compound  space group  system  method  remark  density of electronic states g(E) within roughly 0.4 eV on either side of the Fermi level [states/eV per atom]
tetragonal Cd₆S₃Se₂Te  P4/mmm  at 4 GPa  DFT-PBE  doubtful  0.144